1. ErBi2O4I (P4/mmm, no. 123): r2SCAN meta-GGA ΔE(VB1–VB2) 0.21 eV
2. SrSnOTe (Pbcm, no. 57): r2SCAN+rVV10 ΔE(VB1–VB2) 0.00 eV
3. RbLu(SO4)2 (P2/c): r2SCAN meta-GGA ΔE(VB1–VB2) 0.00 eV
4. C18H26Cl2N2 (P-1): r2SCAN+rVV10 ΔE(VB1–VB2) 0.04 eV
5. CuRhSiS4 (Imma, no. 74): r2SCAN meta-GGA ΔE(VB1–VB2) 0.00 eV
6. KLiSO4 (Pna2_1, no. 33): r2SCAN meta-GGA ΔE(VB1–VB2) 0.00 eV
7. Ag2CdSBr2 (Cmc2_1, no. 36): r2SCAN+rVV10 ΔE(VB1–VB2) 0.14 eV
8. InSbO3 (R-3, no. 148): r2SCAN+rVV10 ΔE(VB1–VB2) 0.57 eV
9. AgCuGa2Se4 (I-4, no. 82): r2SCAN meta-GGA ΔE(VB1–VB2) 0.08 eV
10. Zn2(AsO4)(OH) (P-1, no. 2): r2SCAN meta-GGA ΔE(VB1–VB2) 0.11 eV
11. Ra3Mo2O6N2 (R-3m, no. 166): r2SCAN meta-GGA ΔE(VB1–VB2) 0.00 eV
12. Tl2SnSeS (P2_1/m, no. 11): r2SCAN+rVV10 ΔE(VB1–VB2) 0.66 eV
13. CsCdScSe3 (P2_1/m, no. 11): r2SCAN+rVV10 ΔE(VB1–VB2) 0.00 eV
14. Ba2Ag2HfSe5 (C2/m): r2SCAN+rVV10 ΔE(VB1–VB2) 0.26 eV
15. C11H11N3O2S (P-1, no. 2): r2SCAN+rVV10 ΔE(VB1–VB2) 0.24 eV
16. PtP2Br8 (C2/m, no. 12): r2SCAN+rVV10 ΔE(VB1–VB2) 0.22 eV
17. Al2Te3 (Cc, no. 9): r2SCAN+rVV10 ΔE(VB1–VB2) 0.39 eV
18. LiAgPtF6 (P-31c, no. 163): r2SCAN meta-GGA ΔE(VB1–VB2) 0.00 eV
19. KHoZnSe3 (Cmcm, no. 63): r2SCAN+rVV10 ΔE(VB1–VB2) 0.02 eV
20. rhombohedral SbI3: r2SCAN+rVV10 ΔE(VB1–VB2) 0.12 eV
21. Na3TiF7 (Cm, no. 8): r2SCAN meta-GGA ΔE(VB1–VB2) 0.18 eV
22. BaReN3 (C2/c): r2SCAN meta-GGA ΔE(VB1–VB2) 0.00 eV
23. Fr2KLuCl6 (Fm-3m, no. 225): r2SCAN+rVV10 ΔE(VB1–VB2) 0.00 eV
24. C7H10FN3O3S (P-1, no. 2): r2SCAN+rVV10 ΔE(VB1–VB2) 0.46 eV
25. Si(NH2)2F2 (C2/m): r2SCAN+rVV10 ΔE(VB1–VB2) 0.28 eV
26. LiHC2O2 (P-1, no. 2): r2SCAN meta-GGA ΔE(VB1–VB2) 0.01 eV
27. Mg3CdS4 (P-43m, no. 215): r2SCAN meta-GGA ΔE(VB1–VB2) 0.00 eV
28. Rb3Pm2AcTe6 (C2/m, no. 12): r2SCAN+rVV10 ΔE(VB1–VB2) 0.00 eV
29. CaSeO3 (P2_1/m, no. 11): r2SCAN meta-GGA ΔE(VB1–VB2) 0.00 eV
30. Ca3Al2O6 (I4/mmm, no. 139): r2SCAN meta-GGA ΔE(VB1–VB2) 0.16 eV
31. Cs2LiInBr6 (R-3m, no. 166): r2SCAN+rVV10 ΔE(VB1–VB2) 0.00 eV
32. C12H13FO4 (P21): r2SCAN+rVV10 ΔE(VB1–VB2) 0.00 eV